DFT results

KFeS2 (C2) (on the lattice of KFeSe2) was studied in GGA-PBEsol, where its maximum site-projected spin moment equals 2.746 μB. As measured, unstrained KFeS2 (phase not stated) has an ordered moment of 2.43 μB (single crystal, for Fe, 4.2 K, neutron diffraction). Within PBE+U, monoclinic LiFeAs₂O₇ (C2, no. 5) is found to have a maximum site-projected spin moment of 4.340 μB. In the lab, it shows an ordered moment of 4.28 μB (for Fe, incommensurate spiral structure, neutron powder diffraction). triclinic Ca₅Co₃Ge₄O₁₆ (P1̄, no. 2) was studied in r²SCAN, where its maximum site-projected spin moment equals 2.700 μB. LiEuBi (Pnma) was studied in PBE+U, where its maximum site-projected spin moment equals 6.750 μB. Within PBE+U, triclinic Sr₄CrMo₂O₁₂ (P1, no. 1) is found to have a maximum site-projected spin moment of 2.080 μB. Within LDA, α-TiCl3 (R-3) is found to have a maximum site-projected spin moment of 1.019 μB. Within GGA-PBE, tetragonal Nb₅Fe₄Si₄ (I4/m, no. 87) is found to have a maximum site-projected spin moment of 0.000 μB. Pb2TiTaO6 (P4/mmm) was studied in GGA-PBEsol (remark: doubtful), where its maximum site-projected spin moment equals 0.340 μB. Within GGA-PBE, tetragonal CrPdCuAs (I4₁/amd, no. 141) is found to have a maximum site-projected spin moment of 2.840 μB. Within HSE, trigonal Mo₃VS₇Se (P3m1, no. 156) (-0.5% biaxial strain in the (0001) plane) is found to have a maximum site-projected spin moment of 1.157 μB. Mn2Cd2Sn (P-4) was studied in GGA-PBE, where its maximum site-projected spin moment equals 3.630 μB. iron aluminate spinel was studied in rSCAN, where its maximum site-projected spin moment equals 3.577 μB. Within HSEsol, tetragonal LaTiAl₂O₆ (I4̄2m, no. 121) (at 1.5 GPa) is found to have a maximum site-projected spin moment of 0.747 μB. Within GGA-PBEsol, tetragonal Ba₂MnFeO₆ (P4/mmm, no. 123) (-2.4% uniaxial strain along [100], other dimensions held) (remark: doubtful: differences from other cells or methods may come from unequal k-meshes, smearings or other settings) is found to have a maximum site-projected spin moment of 2.752 μB. Within PBE+U, orthorhombic Cu₂CoVF₇ (Imma, no. 74) is found to have a maximum site-projected spin moment of 2.800 μB. Within GGA-PBE, an atomically thin sheet of MnBiAlTe₄ is found to have a maximum site-projected spin moment of 4.158 μB.